Calculated properties

CrPdAs (Pnma, orthorhombic), (001) surface plane, 15.1 Å slab / MACE-MPA-0 (machine-learned potential) / surface energy γ: 0.96 J/m²
FeC6Sn2N6 (P-3, trigonal), 2D sheet, 2-layer slab / HSE12s+SOC / calculated direct band gap: 5.067 eV
Hf2N (Pnnm), (001) surface, 8.0 Å film / optB88-vdW / workfunction: 3.49 eV
La4Ru4SnGeSi2 (I4mm, tetragonal) / DFT (PBEsol) / near-Fermi-level density of states (DOS, window half-width ≈ 0.4 eV): 0.715 states/eV per atom / arithmetic mean of the Voigt and Reuss shear moduli: 36.81 GPa / polycrystalline Young's modulus (Hill): 95.37 GPa / Γ-point frequency of the computational cell's topmost phonon branch: 343.2 cm⁻¹ / ΔH_mix relative to La2Ru2GeSi (P4mm) and La2Ru2SnSi (P4mm): 8.099 meV/atom / νH: 0.295
HfNbCSn (P63mc, hexagonal) / MACE-MPA-0 (machine-learned potential) / compression modulus: 177 GPa
Sr8AsP5 (I-4, tetragonal), neutral P monovacancy (site 2 of 2), supercell of 28 atoms / DFT-LDA / near-Fermi-level density of states (DOS, window half-width ≈ 0.4 eV): 0.521 states/eV per atom
ZrMo3C2N2 (C2/m, monoclinic), neutral antisite C on the N sublattice, supercell of 32 atoms / HSE06 hybrid DFT / near-Fermi-level density of states (DOS, window half-width ≈ 0.4 eV): 0.209 states/eV per atom
LiLa2NbO6 (P21/c, monoclinic), (010) surface plane, 5.8 Å slab / r2SCAN meta-GGA / surface energy γ: 1.07 J/m²
PtNiZn3 (C2/c, monoclinic) / vdW-DF-cx / near-Fermi-level density of states (DOS, window half-width ≈ 0.2 eV): 0.296 states/eV per atom
Sc6RuP2 (P-62m), (10-10) surface, 6.2 Å film / r2SCAN meta-GGA / nearest-neighbor distance averaged over all atoms: 2.643 Å / height difference between the highest and lowest nuclei in the film: 4.797 Å / minimum nearest-neighbour distance: 2.599 Å
LiSbS (P21/m), (010) surface, 10.9 Å film / HSE06 hybrid DFT (remark: doubtful: the cells may differ in a second way, such as a distortion that only some of them made, so their differences needn't come from the stated change) / surface energy γ: 0.48 J/m²
TiAg2Cu3Al4 (Cm, monoclinic) / PET-OMat-S (machine-learned potential) / lowest ω_opt(Γ) (< 0 if imaginary): 68.71 cm⁻¹
TaNbSi2P2 (P4mm) / SCAN / near-Fermi-level density of states (DOS, window half-width ≈ 0.4 eV): 0.210 states/eV per atom
Te2Se (P63mc, hexagonal), 2D sheet, 4-layer slab / DFT-LDA (remark: doubtful: the gap is so narrow that the bands may be crossed or inverted) / calculated direct band gap: 0.372 eV
TaWCo4 (P63mc), (10-10) surface, 4.0 Å film / r2SCAN+rVV10 / surface energy γ: 3.08 J/m²
W3Se2Te4 (P3m1), Sb substituting for Se (site 2 of 2), 1 in 8 / HSE06 hybrid DFT (remark: doubtful: it includes the strain energy of another functional's geometry) / ΔE_sub: 2.03 eV
Au4Si (C2221), (001) surface, 3.9 Å film / DFT (PBEsol) / surface energy γ: 1.29 J/m²
Sr4SSe3 (P2/c, monoclinic), (110) surface plane, 11.0 Å slab / HSE06 hybrid DFT / calculated band-gap energy: 3.39 eV
SiSn (P3m1, trigonal), neutral Si monovacancy (site 1 of 4), 32-atom supercell, Sn-rich conditions / MACE-MPA-0 (machine-learned potential) / formation enthalpy: 1.21 eV
YScSe2 (P-3m1, trigonal), neutral antisite Sc on the Se sublattice, supercell of 36 atoms / r2SCAN meta-GGA / average outward relaxation of the first-neighbor shell around the defect: 0.110 Å / displacement d_max of the most displaced host atom: 0.181 Å
MoCoNi2Si5 (Imm2, orthorhombic), (010) surface plane, 7.6 Å slab / r2SCAN+rVV10 (remark: doubtful: it includes the strain energy of another functional's geometry) / surface energy γ: 1.90 J/m²
GaIn4BP6 (Cm, monoclinic) / r2SCAN meta-GGA / me*: 0.43 m₀
L12 PdCu3 (Pm-3m), As substituting for Cu, 8.33% As / r2SCAN meta-GGA / near-Fermi-level density of states (DOS, window half-width ≈ 0.4 eV): 0.262 states/eV per atom
NbCo (Pnma, orthorhombic), (001) surface plane, 10.0 Å slab / DFT (PBEsol) / near-Fermi-level density of states (DOS, window half-width ≈ 0.2 eV): 0.861 states/eV per atom
ZrNiSi (I4/mmm, tetragonal) / DFT (PBEsol) / V/N: 14.8 Å³ per atom
Hf2S (P63/mmc, hexagonal) / r2SCAN-L / near-Fermi-level density of states (DOS, window half-width ≈ 0.4 eV): 0.456 states/eV per atom
SrZnO2 (P3121, trigonal), neutral Zn interstitial, 36-site supercell, all Δμ = 0 relative to the elemental phases / HSE06 hybrid DFT (remark: doubtful: it includes the strain energy of another functional's geometry) / formation enthalpy: 2.78 eV
Y2PtIn (P4/mmm, tetragonal) / HSE06 hybrid DFT (remark: doubtful: it includes the strain energy of another functional's geometry) / ΔEf: -0.98 eV atom⁻¹
Pt5Ni, (010)-cut slab, ~12 Å thick, outermost Pt replaced by Pd / HSE06 hybrid DFT / calculated band-gap energy: 0.00 eV
Mg3Zn3S4Te2 (P3m1, trigonal) / DFT (PBEsol) / calculated energy gap between occupied and unoccupied states: 0.073 eV
half-Heusler ZrPdGe, (110) surface plane, 6.5 Å slab / LAK / workfunction: 4.08 eV
SrRh2As2 (P21/c), (001) surface, 12.6 Å film / OFR2 / workfunction: 3.99 eV